Simulation summary

compound  symmetry  case  functional  result
Ba2TlTaO6  Fm-3m  -0.8% uniaxial strain along [001]  r2SCAN  lowest optical phonon at the zone centre (negative if imaginary) -90.76 cm⁻¹
tetragonal Ga<sub>2</sub>At<sub>3</sub>  I4<sub>1</sub>/amd  (110) in-plane biaxial strain of -1.5%  PET-MAD-S 1.6 (machine-learned potential)  lowest optical phonon at the zone centre (negative if imaginary) -37.36 cm⁻¹
hexagonal Zn<sub>2</sub>PtRhTi<sub>2</sub>  P-6m2  -  r2SCAN  lowest optical phonon at the zone centre (negative if imaginary) -35.60 cm⁻¹
tetragonal PtV  P4/mmm  (001) in-plane biaxial strain of +2%  MEAM (force field)  lowest optical phonon at the zone centre (negative if imaginary) 311.5 cm⁻¹
MgRuSi2O6  C2/m  -  MACE-MPA-0 (machine-learned potential)  lowest optical phonon at the zone centre (negative if imaginary) -78.01 cm⁻¹
monoclinic Sc<sub>4</sub>La<sub>4</sub>SeS  C2/m  in the La<sub>4</sub>Al<sub>4</sub>SeS lattice  SevenNet-l3i5 (machine-learned potential)  lowest optical phonon at the zone centre (negative if imaginary) -35.85 cm⁻¹
tetragonal BeSe  P4<sub>2</sub>/mnm  uniaxial strain ∥ [001]: +1%  r2SCAN  lowest optical phonon at the zone centre (negative if imaginary) 41.30 cm⁻¹; mean lattice thermal conductivity at 300 K 38.45 W/(m K); lattice thermal conductivity across the c axis at 300 K 31.23 W/(m K); lattice thermal conductivity along the c axis at 300 K 52.87 W/(m K); mean lattice thermal conductivity at 300 K with a single isotope of each element 49.70 W/(m K)
trigonal Nb<sub>4</sub>Ta<sub>2</sub>C<sub>3</sub>  P3m1  -  SevenNet-0 (machine-learned potential)  lowest optical phonon at the zone centre (negative if imaginary) 41.65 cm⁻¹